According to DFT (PBEsol), Ta8C5 (R-3m) has a formation enthalpy of -0.63 eV/atom.
At the DFT (LDA) level, SnGeSe4 (C2/m) (remark: doubtful: it includes the strain energy of another functional's geometry) shows a formation enthalpy of -0.22 eV/atom.